PET-OMat-S (machine-learned potential) gives SnRh<sub>4</sub>As in R-3m an atomic volume of 17.2 Å³/atom.